{"compound": "HfSn3O8", "space_group": "Cmmm", "method": "DFT-PBEsol", "static dielectric constant": 14}
{"compound": "NiPdIn2", "space_group": "Pmmm", "system": "chemically ordered, P4/mmm", "method": "DFT-r2SCAN", "density of states within about 0.4 eV of the Fermi level [states/eV per atom]": 0.415, "energy relative to the Pmmm order [meV/atom]": 15.62}
{"compound": "GaAlB2P4", "space_group": "P3m1", "method": "PET-MAD-S 1.6 (machine-learned potential)", "bulk modulus [GPa]": 110}
{"compound": "LaOH", "space_group": "R-3m", "method": "RS-DDH", "calculated smallest direct gap [eV]": 5.287}